{"compound": "Ti3S4Te2", "space_group": "C2/m, no. 12", "system": "on the lattice of Hf3S4Te2", "method": "r2SCAN+D3(BJ)", "average nearest-neighbor distance [Å]": 2.486, "mean first-shell distance ⟨R⟩ for the Ti site [Å]": 2.547}
{"compound": "Sr2HfZrF12", "space_group": "C222, no. 21", "system": "on the lattice of Ba2HfZrF12", "method": "HSE06 hybrid DFT", "average nearest-neighbor distance [Å]": 2.153, "mean bond length between the Sr site and its 10 nearest neighbours [Å]": 2.758}